Computed values

compound & symmetry & system & method & remark & result \\
\hline
hexagonal WAl$_{5}$ & P6$_{3}$22 & (C$_{\mathrm{i}}$–v$_{\mathrm{Al}}$) defect complex, vacancy on the 6g Al site & RPBE & not checked against measurements & relative formation energy of C (most stable site = 0) under extreme Al-rich conditions, at which a native defect forms at no energy cost 0.97 eV; relative formation energy of C (most stable site = 0) under extreme W-rich conditions, at which a native defect forms at no energy cost 0.49 eV; relative formation energy of C (most stable site = 0) at chemical potentials midway between the two limits 0.73 eV \\
cubic LaAl$_{2}$ & Fd$\bar{3}$m & (C$_{\mathrm{i}}$–v$_{\mathrm{La}}$) defect complex & RPBE & not checked against measurements; a host atom left its site as it relaxed & relative formation energy of C (most stable site = 0) under extreme Al-rich conditions, at which a native defect forms at no energy cost 0.00 eV; relative formation energy of C (most stable site = 0) under extreme La-rich conditions, at which a native defect forms at no energy cost 1.96 eV; relative formation energy of C (most stable site = 0) at chemical potentials midway between the two limits 0.81 eV \\